Within HSE06 on r2SCAN geometries, Li interstitial at a perfect basal screw dislocation in AlN (P63mc, No. 186) (Burgers vector 1/3⟨11-20⟩, line along ⟨11-20⟩, core structure: shuffle set, in the middle of a six-membered ring, one defect per 12.4 Å of line) (remark: not checked against measurements) is found to have a most stable charge state (at the core, Fermi level at mid-gap) of 1 e, a most stable charge state (in the bulk, Fermi level at mid-gap) of 1 e, a transition level above the bulk valence band (+3/+1, at the core) of 0.52 eV and a transition level above the bulk valence band (+1/-1, at the core) of 3.65 eV.

Within HSE06 on r2SCAN geometries, As on Al's site at the Al core of the perfect 60° dislocation in AlAs (F-43m) (Burgers vector 1/2⟨110⟩, line along ⟨110⟩, glide plane (111), core structure: glide set, with a 5/7 ring and a single period, one defect per 16.1 Å of line) (remark: not checked against measurements) is found to have a most stable charge state (at the core, Fermi level at mid-gap) of 0.00 e, a most stable charge state (in the bulk, Fermi level at mid-gap) of 1 e, a transition level above the bulk valence band (0/-2, at the core) of 1.34 eV, a transition level above the bulk valence band (+2/+1, in the bulk) of 0.69 eV and a transition level above the bulk valence band (+1/0, in the bulk) of 1.13 eV.

Within HSE06 on r2SCAN geometries, interstitial Al at the Si core of the basal 30° Shockley partial in SiC (P63mc) (4H polytype, Burgers vector 1/3⟨1-100⟩, line along ⟨11-20⟩, glide plane (0001), core structure: glide set, with its core atoms paired along the line, one defect per 12.3 Å of line) (remark: not checked against measurements) is found to have a most stable charge state (at the core, Fermi level at mid-gap) of 3 e, a most stable charge state (in the bulk, Fermi level at mid-gap) of 3 e, a transition level above the bulk valence band (+3/+1, at the core) of 1.78 eV, a transition level above the bulk valence band (+1/0, at the core) of 2.09 eV, a transition level above the bulk valence band (0/-1, at the core) of 2.61 eV and a transition level above the bulk valence band (+3/+1, in the bulk) of 2.18 eV.

Within HSE06 on r2SCAN geometries, an extra Ni atom in densified amorphous SiO2 (Fermi level at mid-gap) (remark: not checked against measurements; the glass is a bond-switching model) is found to have a most stable charge state of 1 e.

interstitially incorporated Rh in amorphous SrTiO3 (E_F halfway between the valence and conduction band edges) was studied in HSE06 on r2SCAN geometries (remark: not checked against measurements; a learned potential made the glass), where its most stable charge state equals 1 e.

Within HSE06 on r2SCAN geometries, Li interstitial at the Ga core of the perfect 60° dislocation in GaP (F-43m, No. 216) (Burgers vector 1/2⟨110⟩, line along ⟨110⟩, glide plane (111), core structure: glide set, with a 5/7 ring and a single period, one defect per 15.4 Å of line) (remark: not checked against measurements) is found to have a most stable charge state (at the core, Fermi level at mid-gap) of -1 e and a most stable charge state (in the bulk, Fermi level at mid-gap) of 1 e.

an extra Ru atom in amorphous GeO2 (Fermi level at mid-gap) was studied in PBEsol on r2SCAN geometries (remark: not checked against measurements; a learned potential made the glass; a higher charge may be more stable), where its most stable charge state equals 1 e.

Within HSE06 on r2SCAN geometries, O_Sb at the Ga core of the 30° Shockley partial dislocation in GaSb (F-43m, No. 216) (Burgers vector 1/6⟨112⟩, line along ⟨110⟩, glide plane (111), core structure: glide set, with its core atoms paired along the line, one defect per 17.3 Å of line) (remark: not checked against measurements; an electronic state is unsure) is found to have a most stable charge state (at the core, Fermi level at mid-gap) of 1 e, a most stable charge state (in the bulk, Fermi level at mid-gap) of -1 e and a transition level above the bulk valence band (+1/-1, in the bulk) of 0.39 eV.